Simulation summary

[MS-PBEl] BaPtZn3 [Cmc21] (remark: doubtful: it includes the strain energy of another functional's geometry): formation enthalpy = -0.4 eV/atom
[HSE] CuAgTlAlS4 [I-4]: formation enthalpy = -0.6 eV/atom
[r²SCAN] Ca2RhF8 [C2/m]: formation enthalpy = -3.1 eV/atom
[r²SCAN] AuAg2Sn4 [C2/m]: formation enthalpy = 0.0 eV/atom
[DFT-LDA] ZrSnS4 [Pmn2_1] (remark: doubtful: it includes the strain energy of another functional's geometry): formation enthalpy = -1.0 eV/atom
[vdW-DF3-opt2] HfSbTe4 [C2/m] (remark: doubtful: it includes the strain energy of another functional's geometry): formation enthalpy = -0.4 eV/atom
[BEEF-vdW] CrMn3Ni2 [Amm2] (remark: doubtful: it includes the strain energy of another functional's geometry): formation enthalpy = 0.1 eV/atom
[rev-vdW-DF2] ScSbS3 [C2/m]: formation enthalpy = -1.1 eV/atom
[GGA-PBEsol] Sr2CaCr3Ni3P6 [F222]: formation enthalpy = -0.8 eV/atom
[revTPSS] Sb3As5Te6 [Pm] (remark: doubtful: it includes the strain energy of another functional's geometry): formation enthalpy = 0.0 eV/atom
[mBEEF] Co4Cu5 [I4/mmm] (remark: doubtful: it includes the strain energy of another functional's geometry): formation enthalpy = 0.1 eV/atom
[PET-MAD-S 1.6 (machine-learned potential)] YZrHCl [R3m]: formation enthalpy = -0.9 eV/atom
[HSE] CrBO4 [I-4]: formation enthalpy = -1.9 eV/atom
[GGA-PBEsol] YNi4ZnSn2 [R-3m]: formation enthalpy = -0.4 eV/atom
[DFT-LDA] W2S3Te [C2/m], isolated sheet, layer count 1 (remark: doubtful: it includes the strain energy of another functional's geometry): formation enthalpy = -0.8 eV/atom
[r²SCAN] ScBiSe [P4/nmm]: formation enthalpy = -1.2 eV/atom
[GAM] Ti3Cu6Al [Amm2] (remark: doubtful: it includes the strain energy of another functional's geometry): formation enthalpy = 0.0 eV/atom
[GGA-PBEsol] V3Ga2 [P4/mbm]: formation enthalpy = -0.2 eV/atom
[DFT-LDA] Ga12Sn3Sb6Te2S [Fmm2] (remark: doubtful: it includes the strain energy of another functional's geometry): formation enthalpy = -0.1 eV/atom
[r2SCAN+rVV10] β-vanadium pentoxide (remark: doubtful: it includes the strain energy of another functional's geometry): formation enthalpy = -2.5 eV/atom; vs measured: V2O5 (Pmmn): formation enthalpy -1550.2 kJ/mol (298 K)
[r2SCAN+SOC] Sc3SiTe2 [C2/m] (remark: doubtful: it includes the strain energy of another functional's geometry): formation enthalpy = -1.2 eV/atom
[r²SCAN] AlB2-type terbium diboride (remark: doubtful: it includes the strain energy of another functional's geometry): formation enthalpy = -0.6 eV/atom
[r²SCAN] Ni4Cu3Al7 [Amm2]: formation enthalpy = -0.5 eV/atom
[PET-MAD-S 1.6 (machine-learned potential)] Cd5SSe4 [C2/m]: formation enthalpy = -0.7 eV/atom
[GGA-PBEsol] Be3HgS4 [P-43m]: formation enthalpy = -0.8 eV/atom
[HSE] TiNbMo4 [Cmmm] (remark: doubtful: it includes the strain energy of another functional's geometry): formation enthalpy = -0.1 eV/atom
[r2SCAN-L] cryolite-type sodium hexafluoroscandate (remark: doubtful: it includes the strain energy of another functional's geometry): formation enthalpy = -3.4 eV/atom
[MACE-MPA-0 (machine-learned potential)] CsNa2TaSe2S2 [Fmm2]: formation enthalpy = -1.1 eV/atom
[r²SCAN] NbWSi2C4 [P3m1]: formation enthalpy = 0.0 eV/atom
[DFT-LDA] ZrO2I2 [P-1] (remark: doubtful: it includes the strain energy of another functional's geometry): formation enthalpy = -1.8 eV/atom
[GGA-PBEsol] MgRhIn2 [Cmcm]: formation enthalpy = -0.3 eV/atom
[BLYP] MnFeAu4Pd3 [Cm] (remark: doubtful: it includes the strain energy of another functional's geometry): formation enthalpy = 0.0 eV/atom